Simulation summary

LAK on r2SCAN geometries predicts that an O atom (bonded to 3 In and 1 Ga at 2.04 to 2.29 Å) in amorphous phase of In-Ga-Zn-O with 2:1:2 cation stoichiometry (defect-free, melt-quenched sample 7) (remark: such values missed their lab check; a learned potential made the glass) has a ¹⁷O quadrupole coupling C_Q (eQV_zz/h) of -2.75 MHz.
LAK on r2SCAN geometries predicts that an O atom (bonded to 4 In; 3.23 Å from the defect) at an O vacancy holding two H (charge +2; as one H on metal and a hydroxyl; the missing O was bonded to 1 Ga and 2 Zn; nearest metals Ga at 1.9 Å, Zn at 2.0 Å, Zn at 2.5 Å, Ga at 3.3 Å and Zn at 3.4 Å) in amorphous phase of In-Ga-Zn-O with 1:1:2 cation stoichiometry (remark: such values missed their lab check; a learned potential made the glass) has a ¹⁷O quadrupole coupling C_Q (eQV_zz/h) of -3.45 MHz.
HSE06 on r2SCAN geometries gives an O atom (bonded to 3 Ga; 3.44 Å from the defect) at an O vacancy holding one H (charge -1; as H on metal; the missing O was bonded to 1 In and 2 Ga; nearest metals Ga at 1.6 Å, Ga at 2.0 Å, In at 2.2 Å, Ga at 3.3 Å and Ga at 3.3 Å) in amorphous ternary oxide containing indium and gallium in a mole ratio of 1 to 5 (remark: such values missed their lab check; a learned potential made the glass; metals trap two of the electrons, and in HSE06 such forms are almost never as stable as charge +1) a ¹⁷O quadrupole coupling C_Q (eQV_zz/h) of 6.31 MHz.
LAK on r2SCAN geometries gives an O atom (bonded to 4 Zn at 1.89 to 2.10 Å) in amorphous Ga-Zn oxide (Ga:Zn = 1:5) (defect-free, quenched sample 4) (remark: such values missed their lab check; a learned potential made the glass) a ¹⁷O quadrupole coupling C_Q (eQV_zz/h) of -2.67 MHz.
HSE06 on r2SCAN geometries predicts that an O atom (neighbours In at 2.11 Å (which has 5 O), In at 2.25 Å (6 O), In at 2.30 Å (5 O), In at 2.34 Å (6 O); 2.25 Å from the defect) at an O vacancy (charge +2; the missing O was bonded to 4 In; nearest metals In at 2.3 Å, In at 2.7 Å, In at 2.7 Å, In at 2.8 Å and In at 3.4 Å) in amorphous ternary oxide containing indium and zinc in a mole ratio of 5 to 1 (remark: such values missed their lab check; a learned potential made the glass; the sign means little, as η is near 1) has a ¹⁷O quadrupole coupling C_Q (eQV_zz/h) of 2.67 MHz and an electric-field-gradient (EFG) asymmetry η of 0.92.
r²SCAN predicts that an O atom (neighbours In at 2.11 Å (which has 5 O), In at 2.20 Å (5 O), In at 2.21 Å (5 O), In at 2.30 Å (4 O); 2.7 Å from the defect) at an O vacancy (charge 0; the missing O was bonded to 4 In; nearest metals In at 1.5 Å, In at 1.9 Å, In at 2.4 Å, In at 2.6 Å and In at 3.7 Å) in amorphous phase of In-Ga-Zn-O with 10:1:1 cation stoichiometry (remark: such values missed their lab check; a learned potential made the glass; includes a lasting rearrangement of the glass) has a ¹⁷O quadrupole coupling C_Q (eQV_zz/h) of 3.29 MHz and an electric-field-gradient (EFG) asymmetry η of 0.57.
HSE06 on r2SCAN geometries gives an O atom (bonded to 3 In; 2.91 Å from the defect) at interstitial H (charge -1; as H on metal; nearest metals In at 1.9 Å, In at 2.7 Å, In at 2.9 Å, In at 3.1 Å and In at 3.2 Å) in amorphous In<sub>2</sub>O<sub>3</sub> (remark: such values missed their lab check; a learned potential made the glass; usually not the lowest form at this charge) a ¹⁷O quadrupole coupling C_Q (eQV_zz/h) of 6.08 MHz.
r2SCAN with semicore states gives an O atom (bonded to 2 In and 1 Ga at 1.92 to 2.13 Å) (the lower in coupling of 2 such) in amorphous ternary oxide containing indium and gallium in a mole ratio of 2 to 1 (defect-free, melt-quenched sample 3) (remark: such values missed their lab check; a learned potential made the glass) a ¹⁷O quadrupole coupling C_Q (eQV_zz/h) of 4.72 MHz.
LAK on r2SCAN geometries predicts that an O atom (bonded to 1 In and 3 Zn at 1.95 to 2.17 Å) in amorphous ternary oxide containing indium and zinc in a mole ratio of 1 to 1 (defect-free, melt-quenched sample 6) (remark: such values missed their lab check; a learned potential made the glass) has a ¹⁷O quadrupole coupling C_Q (eQV_zz/h) of 2.64 MHz.
HSE06 on r2SCAN geometries gives an O atom (bonded to 3 Ga; 3.33 Å from the defect) at an O vacancy (charge +2; the missing O was bonded to 3 Ga; nearest metals Ga at 1.8 Å, Ga at 2.1 Å, Ga at 2.4 Å, Ga at 2.8 Å and Ga at 3.3 Å) in amorphous Ga<sub>2</sub>O<sub>3</sub> (remark: such values missed their lab check; a learned potential made the glass; the structure isn't a minimum in HSE06; includes a lasting rearrangement of the glass) a ¹⁷O quadrupole coupling C_Q (eQV_zz/h) of 4.97 MHz.
LAK on r2SCAN geometries gives an O atom (bonded to 1 Ga and 2 Zn at 1.82 to 2.00 Å) in amorphous Ga-Zn oxide (Ga:Zn = 1:2) (defect-free, quenched sample 6) (remark: such values missed their lab check; a learned potential made the glass) a ¹⁷O quadrupole coupling C_Q (eQV_zz/h) of 4.30 MHz.
HSE06 on r2SCAN geometries predicts that an O atom (bonded to 2 In, 1 Ga and 1 Zn; 2.51 Å from the defect) at interstitial H (charge -1; as a hydroxyl; nearest metals Zn at 2.4 Å, In at 2.5 Å, Zn at 2.7 Å, In at 2.8 Å and In at 3.0 Å) in amorphous phase of In-Ga-Zn-O with 4:1:1 cation stoichiometry (remark: such values missed their lab check; a learned potential made the glass; it may ionize in a larger cell; metals trap two of the electrons, and in HSE06 such forms are almost never as stable as charge +1) has a ¹⁷O quadrupole coupling C_Q (eQV_zz/h) of -1.91 MHz.
HSE06 on r2SCAN geometries predicts that an O atom (bonded to 1 In and 2 Ga; to 1 In and 3 Ga without the defect; 2.59 Å from the defect) at an O vacancy (charge +2; the missing O was bonded to 1 In and 3 Ga; nearest metals In at 2.0 Å, Ga at 2.3 Å, Ga at 2.3 Å, Ga at 2.6 Å and Ga at 3.4 Å) in amorphous In-Ga-Zn oxide (In:Ga:Zn = 1:2:1) (remark: such values missed their lab check; a learned potential made the glass; includes a lasting rearrangement of the glass; the sign means little, as η is near 1) has a ¹⁷O quadrupole coupling C_Q (eQV_zz/h) of 4.03 MHz.
LAK on r2SCAN geometries predicts that an O atom (bonded to 1 In and 2 Ga; 3.34 Å from the defect) at interstitial H (charge -1; as H on metal; nearest metals Ga at 1.5 Å, Ga at 2.5 Å, Ga at 3.0 Å, Ga at 3.1 Å and Ga at 3.3 Å) in amorphous In-Ga oxide (In:Ga = 1:2) (remark: such values missed their lab check; a learned potential made the glass; usually not the lowest form at this charge) has a ¹⁷O quadrupole coupling C_Q (eQV_zz/h) of 5.10 MHz.
r²SCAN predicts that an O atom (bonded to 3 In and 1 Zn; 3.46 Å from the defect) at an O vacancy (charge 0; the missing O was bonded to 1 In and 2 Ga; nearest metals Ga at 1.6 Å, In at 1.7 Å, Ga at 2.2 Å, Zn at 2.9 Å and In at 3.1 Å) in amorphous phase of In-Ga-Zn-O with 2:3:1 cation stoichiometry (remark: such values missed their lab check; a learned potential made the glass) has a ¹⁷O quadrupole coupling C_Q (eQV_zz/h) of -2.05 MHz and an electric-field-gradient (EFG) asymmetry η of 0.23.
r²SCAN predicts that an O atom (bonded to 1 In, 1 Ga and 2 Zn; 2.51 Å from the defect) at an O vacancy holding one H (charge -1; as H on metal; the missing O was bonded to 1 In, 1 Ga and 1 Zn; nearest metals Zn at 1.5 Å, In at 2.1 Å, Ga at 2.5 Å, Zn at 3.3 Å and Zn at 3.4 Å) in amorphous phase of In-Ga-Zn-O with 5:1:3 cation stoichiometry (remark: such values missed their lab check; a learned potential made the glass; it may ionize in a larger cell; metals trap two of the electrons, and in HSE06 such forms are almost never as stable as charge +1; the sign means little, as η is near 1) has a ¹⁷O quadrupole coupling C_Q (eQV_zz/h) of 1.59 MHz and an electric-field-gradient (EFG) asymmetry η of 0.94.